Formula, Space group, System, Theory, Remark, Result, measured
GaCu₃N, Pm3̄m, -, r²SCAN, -, density of states within about 0.2 eV of the Fermi level 0.363 states/eV per atom, -
Mo2N, R-3m, -, DFT-LDA, -, density of states within about 0.2 eV of the Fermi level 0.560 states/eV per atom; mean Fermi velocity 4.201 10⁵ m/s, -
GeCSi₆, R3, -, GGA-PBE, -, density of states within about 0.2 eV of the Fermi level 0.138 states/eV per atom, -
Ti2AlC MAX phase, P63/mmc, at 12 GPa, DFT-LDA, -, density of states within about 0.2 eV of the Fermi level 0.336 states/eV per atom, -
CoCdO₂, R3̄m, biaxially strained by -3.6% in the (112̄0) plane, r²SCAN, -, density of states within about 0.2 eV of the Fermi level 0.028 states/eV per atom; spin polarisation near the Fermi level -70.70 %; largest spin moment on one atom 2.520 μB, -
NiGeSe₂, P4mm, -, rVV10, doubtful, density of states within about 0.2 eV of the Fermi level 0.334 states/eV per atom, -
BiCa₆SiN₂, Fm3̄m, -, DFT-LDA, -, density of states within about 0.2 eV of the Fermi level 0.488 states/eV per atom; shear modulus (Hill average) 49.89 GPa; Young's modulus (Hill average) 119.9 GPa; elastic constant C11 135.6 GPa; elastic constant C12 32.77 GPa; elastic constant C44 48.90 GPa, -
GeSe₂, P3̄m1, -, GGA-PBE, -, density of states within about 0.2 eV of the Fermi level 0.314 states/eV per atom, -
ordered Al₀.₇₅In₀.₂₅, I4/mmm, "ε_biax = +2% in the (001) plane, all other strains zero", RPBE, -, "density of states within about 0.2 eV of the Fermi level 0.469 states/eV per atom; mean Fermi velocity 13.40 10⁵ m/s; energy relative to the unstrained cell 5.350 meV/atom; mean in-plane stress, positive in tension 2.087 GPa", -
Al₄CoTi, R3̄m, -, GGA-PBEsol, -, density of states within about 0.2 eV of the Fermi level 0.802 states/eV per atom, -
kotulskite (PdTe), P6₃/mmc, -, GGA-PBEsol, -, density of states within about 0.2 eV of the Fermi level 0.475 states/eV per atom; mean Fermi velocity 6.014 10⁵ m/s, -
InBP₂, R3m, -, GGA-PBE, -, density of states within about 0.2 eV of the Fermi level 0.064 states/eV per atom, -
FeZrH₂, Cmmm, -, GGA-PBE, -, density of states within about 0.2 eV of the Fermi level 0.605 states/eV per atom; spin polarisation near the Fermi level -14.43 %; largest spin moment on one atom 0.635 μB, -
rhombohedral Cr2Se3, R-3, -, GGA-PBEsol, doubtful, density of states within about 0.2 eV of the Fermi level 0.198 states/eV per atom; spin polarisation near the Fermi level 98.77 %, -
ordered Zr₀.₅Ti₀.₅Ge, P6̄m2, -, GGA-PBE, -, density of states within about 0.2 eV of the Fermi level 0.230 states/eV per atom; mean Fermi velocity 3.705 10⁵ m/s, -
SrZrPt2Bi2, R3m, -, RPBE, -, density of states within about 0.2 eV of the Fermi level 0.124 states/eV per atom, -
fluorite-type CoSi₂, -, at a pressure of 3 GPa, GGA-PBEsol, -, "density of states within about 0.2 eV of the Fermi level 0.332 states/eV per atom; mean Fermi velocity 7.656 10⁵ m/s; Drude plasma energy (mean over directions) 6.529 eV; resistivity times mean free path, ρλ (mean over directions) 9.127 10⁻¹⁶ Ω m²", CoSi2 (Fm-3m) at ambient pressure: plasma energy 5.8 eV (optical)
ordered HgTe₀.₅S₀.₅, Ima2, -, DFT-LDA, -, density of states within about 0.2 eV of the Fermi level 0.409 states/eV per atom, -
Hf₂P₃I₃, Pm, -, DFT-LDA, -, density of states within about 0.2 eV of the Fermi level 0.190 states/eV per atom, -
Hf2CN, R-3m, +0.5% biaxial strain in the (0001) plane, GGA-PBEsol, -, "density of states within about 0.2 eV of the Fermi level 0.230 states/eV per atom; energy relative to the unstrained cell 0.995 meV/atom; mean in-plane stress, positive in tension 2.772 GPa", -
Ni3Pd3Sn2, Pm, -, DFT-LDA, -, density of states within about 0.2 eV of the Fermi level 0.490 states/eV per atom, -
TiP-type HfP, P63/mmc, -, GGA-PBE, -, density of states within about 0.2 eV of the Fermi level 0.246 states/eV per atom, -
Ti₃C₂F, P4̄m2, shear strain of +3.38% between the [100] and [001] directions, r²SCAN, -, density of states within about 0.2 eV of the Fermi level 0.741 states/eV per atom; energy relative to the unstrained cell 2.089 meV/atom; shear stress 1.613 GPa, -
VZr₃CN₃, Amm2, -, GGA-PBE, -, density of states within about 0.2 eV of the Fermi level 0.394 states/eV per atom; spin polarisation near the Fermi level 11.13 %; largest spin moment on one atom 0.801 μB, -